{"formula": "LaScO₂Se", "sg": "Cmcm", "xc": "DFT-PBEsol", "orientationally averaged effective hole mass (harmonic average) [m_0]": 0.517}
{"formula": "Nb₇Cr", "sg": "I4/mmm", "xc": "DFT-r2SCAN", "average volume per atom [Å³ per atom]": 17.2}